Simulation summary

crystal  symmetry  case  method  remark  result
Al in place of one Ti atom 4.2 Å below the TiN(100) surface  -  -  RPBE on rescaled rev-vdW-DF2 geometries  the same calculation in rev-vdW-DF2 missed its lab check on pure metals  energy to replace one titanium atom with aluminum using the elemental solids as reservoirs 1.58 eV
clean (110) surface of molybdenum  -  2,2,6,6-tetramethyl-3,5-heptanedione (enol) adsorbed, surface cell area 1.54 nm²  RPBE//r2SCAN+rVV10  not checked against measurements  molecular ΔE_ads (negative for binding) 0.09 eV
gas-phase ligand-exchange reaction InF3 + SiH2Cl2 → InClF2 + SiH2ClF  -  -  collision theory for hard spheres 5 Å across  not checked against measurements; no saddle was found, and the real rate may be far lower  decadic logarithm of an upper limit on the reaction rate constant in cm³ per molecule per second at 100 °C in the high-pressure limit -9.6; decadic logarithm of an upper limit on the reaction rate constant in cm³ per molecule per second at 200 °C in the high-pressure limit -9.5; decadic logarithm of an upper limit on the reaction rate constant in cm³ per molecule per second at 300 °C in the high-pressure limit -9.5; decadic logarithm of an upper limit on the reaction rate constant in cm³ per molecule per second at 400 °C in the high-pressure limit -9.4
rutile SnO2  P42/mnm  N on O's site, charge +1, spin 1, about Cs symmetry, nucleus: Sn with 5 O at 1.99 to 2.06 Å and 1 N at 2.43 Å, 2.43 Å from the atom with the most spin  r2SCAN on HSE06 geometries  this charge is never the stable one; the isotropic part lacks core polarization  isotropic ¹¹⁹Sn hyperfine coupling constant A_iso 309 MHz; axial hyperfine parameter b(¹¹⁹Sn) in A∥ = a + 2b -4.35 MHz
vacant O site with 2 N occupying 2 adjacent O sites, near the amorphous HfO2/amorphous In2O3 interface  -  2.4 Å deep in a-In2O3, measured from interface 1  HISS  one site in one model; a nearby site is lower; a lower state of another sort isn't counted; the same calculation in HSE06 missed its lab check  (+4/+3) charge transition level above the VBM of amorphous In2O3 1.34 eV
NiCl2(10-14) carrying one additional NiCl2 formula unit  -  reaction Ni(py)* + 2 Cl* → NiCl2(py)(g) (py = pyridine) at the added Ni atom (originally bonded to 4 Cl), 1.44 nm² supercell  ωB97M-V//r2SCAN+rVV10  not checked against measurements  E_des(etch product) 2.11 eV
gas-phase reaction AlH2I → AlH2 + I  -  -  a collision-limit estimate on PBE0-D3(BJ) with Lindemann falloff  not checked against measurements  lg(k_upper / s⁻¹) at 300 °C, 100 Pa of N2 -19.1
splitting of SiH3CH3* into co-products CH3* and SiH3* on the (111) face of copper  -  -  RPBE//rev-vdW-DF2  not checked against measurements  ΔE of reaction with adsorbates at infinite separation 0.59 eV
homogeneous gas reaction TaBr5 + H → TaBr4 + HBr (abstraction by H)  -  -  CCSD(T)//ωB97X-D3(BJ)  the same calculation in ωB97M-V missed its lab check on transition metals' reaction enthalpies; strong spin-orbit coupling is left out  ΔH_r(T = 298 K) -91.4 kJ mol⁻¹
gaseous dmamp  -  name: 1-dimethylamino-2-methyl-2-propoxyl radical  ωB97M-V//ωB97X-D3(BJ)  -  contribution of oxygen 2p atomic orbitals to the molecular orbital that loses an electron on vertical ionization 84 %; contribution of carbon 2p atomic orbitals to the molecular orbital that loses an electron on vertical ionization 10 %; r.m.s. radius of the orbital that loses an electron on vertical ionisation 1.3 angstrom
ZnInGaO4 (indium gallium zinc oxide)  R3m  substitutional K on the Ga site  DFT (r2SCAN)  -  no. of unpaired electrons for defect charge -1 1; no. of unpaired electrons for defect charge -2 0.0
CH3CHOH adsorbed on Rh(111) precovered with 9.9 CO per nm²  -  1.01 nm² cell  rev-vdW-DF2  this method missed its lab check on clean surfaces; includes a transfer of charge that depends on the cell, and is probably overstated; it binds differently on the clean surface  ΔE_ads relative to the clean surface (positive = weaker adsorption) -0.07 eV
OH-terminated amorphous TiO2 (4.1 OH nm⁻²)  -  (ethylcyclopentadienyl)(pyrrolyl)ruthenium adsorbed, surface cell area 1.46 nm²  transition-state theory on HSE06-D3(BJ)//r2SCAN+rVV10  not checked against measurements; one patch of a glass that a learned potential made  E_a(molecular desorption, 250 °C) in the Arrhenius rate law 1.78 eV; base-10 logarithm of the rate constant for desorption of the intact molecule in s⁻¹ at 150 °C -2.3; base-10 logarithm of the rate constant for desorption of the intact molecule in s⁻¹ at 250 °C 1.8; base-10 logarithm of the rate constant for desorption of the intact molecule in s⁻¹ at 350 °C 4.5; base-10 logarithm of the rate constant for desorption of the intact molecule in s⁻¹ at 450 °C 6.5
gas-phase oxidative addition of SiH2Cl2 to PtCl2(CO) to form Pt(SiH2Cl)Cl3(CO)  -  -  ωB97M-V//ωB97X-D3(BJ)  this method missed its lab check on activation energies; the saddle lies below the product; part of the path wasn't followed, so the barrier may be higher  enthalpy barrier at 298 K for the singlet channel relative to the free reactants -26.5 kJ mol⁻¹
beta-silicon nitride  -  N self-interstitial, charge 0, spin 1/2, about Cs symmetry, nucleus: N with 3 Si at 1.71 to 1.74 Å, 2.73 Å from the atom with the most spin, mean of 2 alike  hybrid DFT (HSE06)  -  spin-up minus spin-down p occupation in the atom's PAW sphere 0.007 electrons
reaction [Cd(HO2)(H2O)5]⁺(aq) ⇌ [Cd(H2O2)(OH)2(H2O)3](aq) + H⁺(aq)  -  ligand, in any protonation state: peroxide  r2SCAN-D4/SMD//B3LYP-D4 with 12 explicit outer waters  the same calculation in ωB97M-V/SMD missed its lab check; the method's mean absolute error on like measurements is 2.6 log units; a species often fell apart among outer waters  pKa value at 25 °C 6.8
vaporization of solid Re2(CO)10 to Re2(CO)10(g)  -  molecular solid crystallizing in C2/c, primitive cell containing 2 formula units  rev-vdW-DF2  this method missed its lab check on differences between like compounds; this functional's sublimation energies depend on the pseudopotentials  sublimation energy excluding zero-point and thermal contributions 90.3 kJ mol⁻¹; ΔH_sub(298 K) 85.6 kJ mol⁻¹; cohesive energy of the crystal relative to unrelaxed molecules 98.3 kJ mol⁻¹; intramolecular energy change on going from the crystal conformation to the relaxed gas-phase conformation -8.0 kJ mol⁻¹
Si(111):H with one H per top Si  -  etch step (*Si)SiH2F → *SiH + SiHF(g) (SiHF leaving), 1.15 nm² supercell  r2SCAN+rVV10  -  d(Si–H) of the new bond in the product 1.50 angstrom
Hf2CuGe4  Cmcm  r2SCAN structure, axes c < a < b  r2SCAN + Boltzmann transport with a constant mean free path  this method missed its lab check; a component's sign depends on the scattering that is assumed; so anisotropic that a polycrystal's value can lie far from the mean  ordinary low-field Hall coefficient R_H for B ∥ a at 295 K (negative for electrons) 12.4 ×10⁻¹⁰ m³/C; ordinary Hall coefficient R_0 at 295 K in a weak field parallel to b (negative for electron-like carriers) 2.34 ×10⁻¹⁰ m³/C; normal Hall coefficient at 295 K in a weak magnetic field parallel to c (negative for n-type conduction) 11.3 ×10⁻¹⁰ m³/C; orientationally averaged weak-field ordinary Hall coefficient at 295 K 8.70 ×10⁻¹⁰ m³/C
the (41-51) twin boundary in WC-type WC  -  -  RPBE  not checked against measurements  interfacial work of separation 3.66 J/m^2
amorphous In-Ga-Zn-O (In:Ga:Zn = 2:1:1)  -  O atom (bonded to 1 In, 1 Ga and 1 Zn; 2.94 Å from the defect) at an O vacancy holding one H (charge -1; as H on metal; the missing O was bonded to 2 In and 2 Zn; nearest metals Zn at 1.5 Å, Zn at 2.1 Å, In at 2.5 Å, In at 2.5 Å and In at 2.9 Å)  HSE06 on r2SCAN geometries  such values missed their lab check; a learned potential made the glass; it may ionize in a larger cell; metals trap two of the electrons, and in HSE06 such forms are almost never as stable as charge +1; includes a lasting rearrangement of the glass  NQCC C_Q for ¹⁷O 5.46 MHz
3C-SiC  F-43m  In on Si's site  r2SCAN with HSE06 band edges  a further charge may be stable; this method missed its lab check  highest stable charge state 0.00 e; lowest stable net charge -1 e
gaseous ZrClI  -  name: chloroiodozirconium  CCSD(T)//ωB97X-D3(BJ)  not checked against measurements  adiabatic ionization energy (AIE) 7.12 eV
amorphous In-Ga-Zn oxide (In:Ga:Zn = 4:2:3)  -  Ga atom (bonded to 4 O; 3.28 Å from the defect) at an O vacancy holding two H (charge 0; as two H on metals; the missing O was bonded to 3 In; nearest metals In at 1.9 Å, In at 2.2 Å, In at 2.3 Å, Zn at 2.9 Å and Zn at 3.2 Å)  HSE06 on r2SCAN geometries  such values missed their lab check; a learned potential made the glass; the sign means little, as η is near 1  quadrupole interaction constant C_Q of the ⁷¹Ga nucleus -17.8 MHz